Computed values

- (100) MnCo$_{4}$Ni$_{4}$ surface (I4/mmm, tetragonal), 3.7 Å film: DFT-PBEsol calculated electronic band gap 0.00 eV
- Ba$_{2}$CuSi$_{2}$O$_{7}$ (P$\bar{4}$2$_{1}$m, tetragonal): DFT (r2SCAN) calculated electronic band gap 1.28 eV
- (100) SnS surface (I4/m, tetragonal), 11.1 Å film: HISS calculated electronic band gap 2.04 eV [experiment: bulk SnS (Pnma): band gap 1.08 eV (300 K, optical absorption)]
- MoSeTe (P6$_{3}$mc, hexagonal), 2D slab, 2 layers: sX-LDA calculated electronic band gap 0.82 eV
- ordered Sn$_{0.5}$Ge$_{0.5}$Se (P2$_{1}$/c, monoclinic), 2D slab, 1 layer: hybrid DFT (HSE06) calculated electronic band gap 1.77 eV
- (101) CaRuB surface (P4/nmm, tetragonal), 10.6 Å film: r2SCAN+SOC calculated electronic band gap 0.00 eV
- (11$\bar{2}$0) Hf$_{2}$PtNiSi$_{2}$ surface (R3m, rhombohedral), 6.3 Å film: DFT-PBEsol calculated electronic band gap 0.00 eV
- (110) ScZr$_{4}$N$_{5}$ surface (I4/m, tetragonal), 5.1 Å film: r2SCAN+SOC calculated electronic band gap 0.00 eV
- YTiGe (I4/mmm), (100) surface, 8.0 Å film: DFT (LDA) calculated electronic band gap 0.00 eV
- NiPt$_{7}$Cu (Imm2, orthorhombic): SOGGA calculated electronic band gap 0.00 eV
- (100) NbMo surface (P4/nmm, tetragonal), 4.5 Å film: hybrid DFT (HSE06) calculated electronic band gap 0.00 eV
- La$_{3}$Au$_{2}$Si$_{4}$ (C2/m, monoclinic): HSE12 calculated electronic band gap 0.00 eV
- Fe8S4Te3Se (I4mm): r2SCAN+D3(BJ) calculated electronic band gap 0.00 eV
- Hf$_{2}$CrIr (P4/mmm, tetragonal): optPBE-vdW calculated electronic band gap 0.00 eV
- LaPbO (P4/nmm, tetragonal): hybrid DFT (HSE06) calculated electronic band gap 0.00 eV
- HgSnS (P3m1), (11-20) surface, 9.9 Å film: HSE12 calculated electronic band gap 1.63 eV